First-principles data

Co3Cu4Pt [P3m1] / EAM (force field) / volume 11.8 Å³ per atom
ZnCdHfGeO6 [R3], (0001) biaxial strain, ε = +2.25% / PET-OMat-S (machine-learned potential) / volume 11.7 Å³ per atom